{"formula": "sinoite (Si2N2O)", "case": "substitutional Al impurity at the Si site complexed with an O-on-N antisite defect, charge -1, spin 1/2, about C1 symmetry, nucleus: N with 3 Si at 1.73 to 1.74 Å, 2.73 Å from the atom with the most spin", "xc": "HSE06 hybrid DFT", "remark": "this charge is never the stable one", "¹⁴N Fermi contact hyperfine constant [MHz]": 7.75, "¹⁴N anisotropic hyperfine constant b (A∥ = a + 2b) [MHz]": 2.24, "e²Qq/h (¹⁴N) [MHz]": -2.11, "EFG asymmetry parameter η": 0.03, "Voronoi spin population of the atom [electrons]": 0.052, "integrated s spin density inside the atomic PAW sphere [electrons]": 0.003}
{"formula": "reconstructed bare monoclinic HfO2(001) with O then replaced by 2 F at 5.7 per nm²", "case": "recoil ejection of F from the surface, PKA: outermost F with 1 F–Hf bond to the surface, direction: outward normal, cell: 1.06 nm², temperature: 0 K", "xc": "r2SCAN meta-GGA", "remark": "not checked against measurements", "energy cost of removing a neutral fluorine atom with all atomic positions fixed [eV]": 7.29}